| compound | symmetry | case | theory | remark | result |
|---|---|---|---|---|---|
| Bi2NiO6 | No. 58 | - | r²SCAN+U | without LO-TO splitting | maximum zone-center phonon frequency (no LO-TO splitting) 603 cm-1 |
| SrAg2O4 | I41/a | holes | r²SCAN + spin-orbit coupling | The undoped crystal's own electrons and holes change the coefficient by 10 μV/K or more up to 10¹⁹ per cm³ at 900 K, and the second set's often at heavier doping and lower temperature too. Those values hang on the gap, and on giving electrons and holes the same relaxation time. r2SCAN usually makes a gap too narrow. HSE06 gives these bands a gap of 2.47 eV; The holes are so heavy that they may hop rather than move in bands, which the calculation assumes | thermoelectric power at 600 K and a carrier density of 1e+18 cm⁻³ 852 μV/K; thermoelectric power at 600 K and a carrier density of 1e+19 cm⁻³ 654 μV/K; thermoelectric power at 600 K and a carrier density of 1e+20 cm⁻³ 456 μV/K; thermoelectric power at 600 K and a carrier density of 1e+21 cm⁻³ 258 μV/K |
| BiSe2 | No. 12 | - | r²SCAN+rVV10 | - | closest Se–Se contact distance 2.36 Å; shortest Bi–Se distance 2.73 Å |
| CdZnTeSe | I212121 | electrons | HSE06 + spin-orbit coupling | - | maximum power factor per unit relaxation time (PF/τ) at 300 K 1.4 ×10¹⁰ W/(m K² s); maximum power factor per unit relaxation time (PF/τ) at 600 K 3.7 ×10¹⁰ W/(m K² s); maximum power factor per unit relaxation time (PF/τ) at 900 K 6.7 ×10¹⁰ W/(m K² s) |
| KAs4O6(N3) | No. 191 | holes | HSE06 + spin-orbit coupling | - | maximum power factor per unit relaxation time (PF/τ) at 300 K 15 ×10¹⁰ W/(m K² s); maximum power factor per unit relaxation time (PF/τ) at 600 K 21 ×10¹⁰ W/(m K² s); maximum power factor per unit relaxation time (PF/τ) at 900 K 22 ×10¹⁰ W/(m K² s) |
| fresnoite (Ba2TiSi2O8) | - | electrons | HSE06 + spin-orbit coupling | - | maximum power factor per unit relaxation time (PF/τ) at 300 K 8.1 ×10¹⁰ W/(m K² s); maximum power factor per unit relaxation time (PF/τ) at 600 K 8.5 ×10¹⁰ W/(m K² s); maximum power factor per unit relaxation time (PF/τ) at 900 K 6.9 ×10¹⁰ W/(m K² s) |
| double perovskite Ca2ScNbO6 | - | - | r2SCAN meta-GGA | - | maximum polar-mode LO frequency ω_LO 751 cm-1 |
| Ag3SbS3 | P21/c | electrons | r²SCAN + spin-orbit coupling | - | thermoelectric power at 900 K and a carrier density of 1e+18 cm⁻³ -718 μV/K; thermoelectric power at 900 K and a carrier density of 1e+19 cm⁻³ -520 μV/K; thermoelectric power at 900 K and a carrier density of 1e+20 cm⁻³ -324 μV/K; thermoelectric power at 900 K and a carrier density of 1e+21 cm⁻³ -137 μV/K |
| Ba2Ag(BO3)2 | C2/m | at 600 K | r2SCAN meta-GGA | - | phonon frequency at which cumulative κ_lat reaches 50% of the total 50 cm-1; phonon frequency at which cumulative κ_lat reaches 90% of the total 262 cm-1 |
| NbS4 | No. 15 | holes | r²SCAN + spin-orbit coupling | The undoped crystal's own electrons and holes change the coefficient by 10 μV/K or more up to 10¹⁸ per cm³ at 900 K, and the second set's often at heavier doping and lower temperature too. Those values hang on the gap, and on giving electrons and holes the same relaxation time. r2SCAN usually makes a gap too narrow | thermoelectric power at 300 K and a carrier density of 1e+18 cm⁻³ 632 μV/K; thermoelectric power at 300 K and a carrier density of 1e+19 cm⁻³ 434 μV/K; thermoelectric power at 300 K and a carrier density of 1e+20 cm⁻³ 238 μV/K; thermoelectric power at 300 K and a carrier density of 1e+21 cm⁻³ 69 μV/K |
| Ba2TiSnO6 | Fm-3m | - | r2SCAN meta-GGA | - | effective LO phonon energy ħω_LO 75 meV |
| CaMg2Sb2 | No. 164 | - | r²SCAN+rVV10 | - | E_form -0.88 eV per atom |
| alpha-AuSe | C2/m | electrons | HSE06 + spin-orbit coupling | - | thermoelectric power at 600 K and a carrier density of 1e+18 cm⁻³ -23 μV/K; thermoelectric power at 600 K and a carrier density of 1e+19 cm⁻³ -23 μV/K; thermoelectric power at 600 K and a carrier density of 1e+20 cm⁻³ -26 μV/K; thermoelectric power at 600 K and a carrier density of 1e+21 cm⁻³ -43 μV/K |
| cubic Laves phase NbCr2 | - | - | r2SCAN meta-GGA | - | average linear thermal expansion coefficient at 300 K 5.6 ppm/°C; average linear CTE (300–1000 K) 6.1 ppm/°C; mean linear CTE at 300 K (full QHA) 5.7 ppm/°C; electronic contribution to the thermal expansion coefficient 0.1 ppm/°C; mode-averaged Grüneisen parameter ⟨γ⟩ at T = 300 K 1.43; thermal pressure coefficient at 300 K 4.0 MPa/K |
| Ba2SrTeO6 | No. 148 | electrons | r²SCAN + spin-orbit coupling | - | thermoelectric power at 900 K and a carrier density of 1e+18 cm⁻³ -555 μV/K; thermoelectric power at 900 K and a carrier density of 1e+19 cm⁻³ -358 μV/K; thermoelectric power at 900 K and a carrier density of 1e+20 cm⁻³ -180 μV/K; thermoelectric power at 900 K and a carrier density of 1e+21 cm⁻³ -95 μV/K |
| GaAl3Sb4 | No. 215 | - | r²SCAN+rVV10 | - | average linear thermal expansion coefficient at 1000 K 5.7 ppm/°C; average linear thermal expansion coefficient at 1300 K 5.7 ppm/°C |
| LaAg3S3 | No. 148 | - | HSE06 hybrid DFT | - | optical permittivity ε_opt 6.42; refractive index n 2.53; optical anisotropy Δn 0.069; reflectivity below the band gap 0.188; electronic polarizability 24.7 Å³ per formula unit |
| calcite-type ScBO3 | - | holes | r²SCAN + spin-orbit coupling | - | thermoelectric power at 300 K and a carrier density of 1e+18 cm⁻³ 771 μV/K; thermoelectric power at 300 K and a carrier density of 1e+19 cm⁻³ 573 μV/K; thermoelectric power at 300 K and a carrier density of 1e+20 cm⁻³ 376 μV/K; thermoelectric power at 300 K and a carrier density of 1e+21 cm⁻³ 189 μV/K |
| Rb2SiAs2 | No. 72 | absolute temperature 300 K | r²SCAN+rVV10 | - | median group velocity of heat-carrying phonons along the direction of lowest thermal conductivity 1.2 km s⁻¹; τ_median of heat carriers along the axis of smallest κ 6.2 ps |
| Y2Rh2CuSi3 | No. 38 | - | r2SCAN meta-GGA | - | resistivity ρ at 300 K 24.0 uOhm cm |
| PbBi2Po2S2 | No. 166 | - | r²SCAN+rVV10 | - | frequency of the highest phonon mode 229 cm-1; mean phonon frequency 96 cm-1; first-moment Debye temperature 183 K; width of the widest forbidden frequency range between phonon bands 0 cm-1; ZPVE 17.8 meV atom⁻¹; isochoric specific heat capacity (298 K) 0.154 J g⁻¹ K⁻¹ |
| HfSnTe4 | No. 36 | - | r²SCAN+rVV10 and r²SCAN | - | C11 83.8 GPa; C12 14.5 GPa; C13 14.0 GPa; C22 28.0 GPa; C23 13.3 GPa; C33 63.9 GPa |
| hexagonal perovskite Ba5Nb4O15 | - | electrons | HSE06 + spin-orbit coupling | - | thermoelectric power at 900 K and a carrier density of 1e+18 cm⁻³ -772 μV/K; thermoelectric power at 900 K and a carrier density of 1e+19 cm⁻³ -574 μV/K; thermoelectric power at 900 K and a carrier density of 1e+20 cm⁻³ -378 μV/K; thermoelectric power at 900 K and a carrier density of 1e+21 cm⁻³ -192 μV/K |
| CaAl2Si2 | No. 164 | - | r2SCAN meta-GGA | - | combined compliance S11 + S12 (0 K) 5.80 1/TPa; elastic compliance S13 at 0 K -1.55 1/TPa; elastic compliance S33 at 0 K 10.2 1/TPa |